Calculated properties

Compound; Space group; Functional; Result
manganese(III) fluoride; P42/mnm; r²SCAN+U; ⟨μ_spin(Mn)⟩ including induced moments 4 Bohr magnetons
NaRhF5; C2/c; r2SCAN; ⟨μ_spin(Rh)⟩ including induced moments 1 Bohr magnetons